Calculated properties

| compound | symmetry | system | theory | result |
|---|---|---|---|---|
| Pb2CrWTe6 | - | sheet | PBEsol | max. atomic spin moment ms 2.603 Bohr magnetons |
| Fe3In2 | R-3m | +1% (0001) biaxial strain, out-of-plane dimension fixed | PET-OMat-S (machine-learned potential) | E(ε) − E(0) 2.301 meV per atom; average in-plane stress (tensile positive) 2.214 GPa |
| LuBi2O4Cl | P4/mmm | - | r2SCAN | effective mass of electrons 0.28 m_0 |
| Sn2SSe | Pmn21 | biaxial ε∥ = +1.5%, (010) plane | rev-vdW-DF2 | mean atomic volume 26.6 Å3/atom |